Simulation summary

Q: What does r2SCAN meta-GGA give for Al3 Bi1 In3 P5 (space group Cm)?
A: The average distance from Al to its 4 nearest neighbors is 2.473 angstrom.

Q: What does DFT (PBEsol) give for Ag2 Au1 Rb1 S2 (space group C2/m) (-1.6% biaxial strain in the (010) plane)?
A: The cell volume per atom is 26.9 Å3/atom.

Task: estimate the PET-OMAD-S (machine-learned potential) result for Cd2ZnS2Te (space group P3m1).
Answer: elastic stiffness c44 16.03 GPa, polycrystalline Poisson's ratio ν (Hill average) 0.351, longitudinal sound velocity v<sub>l</sub> (polycrystalline) 3.859 km/s, aggregate shear-wave velocity V<sub>S</sub> 1.850 km/s and θ<sub>D</sub> from elastic constants 209.8 K

Q: What does HSE12s give for Ba4Mg2PdAuSn4 (space group Imm2)?
A: The calculated VBM–CBM gap is 0.00 eV.

Q: What does PET-MAD-S 1.6 (machine-learned potential) give for Al2 Cd1 Te4 (space group P-42m)?
A: The Voigt–Reuss–Hill shear modulus is 16.54 GPa, the Young's modulus E in the Hill approximation is 42.48 GPa, the elastic stiffness c11 is 49.59 GPa, the elastic stiffness c12 is 32.28 GPa, the elastic stiffness c13 is 23.57 GPa and the elastic stiffness c33 is 41.60 GPa.

Q: What does MACE-MPA-0 (machine-learned potential) give for Pt3S2 (space group R32)?
A: The elastic stiffness c11 is 157.8 GPa, the elastic stiffness c12 is 131.8 GPa, the elastic stiffness c13 is 86.06 GPa, the elastic stiffness c33 is 194.0 GPa and the elastic stiffness c44 is -26.92 GPa.

Task: estimate the HSE06 hybrid DFT result for Y4Al3N7 (space group R3m).
Answer: electron effective mass m* 0.35 m_0

Q: What does PET-OMat-S (machine-learned potential) give for Cu3 Mg1 Ni2 (space group P6/mmm)?
A: The formation energy from the elements is -0.03 eV atom⁻¹.